DFT results

compound, system, functional, remark, result
wurtzite BeO, "boron at the beryllium position paired with boron at the beryllium position, charge state 0", r2SCAN, "such values missed their lab check, which had only other elements", initial-state Be 1s binding-energy shift from the perfect crystal (one atom 3.0 Å from the defect's centre) 0.26 eV; initial-state Be 1s binding-energy shift from the perfect crystal (one atom 3.3 Å from the defect's centre) -0.07 eV; initial-state Be 1s binding-energy shift from the perfect crystal (one atom 4.0 Å from the defect's centre) -0.64 eV; initial-state Be 1s binding-energy shift from the perfect crystal (one atom 4.5 Å from the defect's centre) -0.79 eV
amorphous indium gallium oxide with an atomic In:Ga ratio of 1:5, O atom (of those within 4 Å) whose 1s level changes most at an O vacancy (charge 0), r2SCAN, such values missed their lab check; a learned potential made the glass; some sites include a lasting rearrangement of the glass, size of the quadrupole coupling C_Q of ¹⁷O (mean over 32 sites) 5.06 MHz; size of the quadrupole coupling C_Q of ¹⁷O (lowest of 32 sites) 2.90 MHz; size of the quadrupole coupling C_Q of ¹⁷O (highest of 32 sites) 6.51 MHz; scatter (1σ) of the size of the quadrupole coupling C_Q of ¹⁷O (over 32 sites) 0.92 MHz; size of the quadrupole coupling C_Q of ¹⁷O (mean over the 4 sites where it's bonded to 2 Ga) 5.12 MHz; size of the quadrupole coupling C_Q of ¹⁷O (mean over the 15 sites where it's bonded to 3 Ga) 5.41 MHz